formula, case, method, remark, "segregation energy of lutetium relative to the middle of the film, negative if favourable [eV per Lu]"
"substrate-free HfO2 film with a thickness of 6 cation layers, cut parallel to the (100) plane of the polar Pca21 crystal", "polar axis ∥ c, uncapped, 1×2 cell, Hf-site Lu doping in the first subsurface cation plane, 2 Lu and 1 O vacancy per 51 Å²", LDA on r²SCAN+rVV10 geometries, the same calculation in r2SCAN+rVV10 missed its lab check; the doped film is only metastable with the dopants in the middle; includes a rearrangement of a face with the dopants in the middle, -0.190